At the r²SCAN+rVV10 level, the (001) surface of TaSe3 [P21/m] shows a surface energy of 0.32 J/m².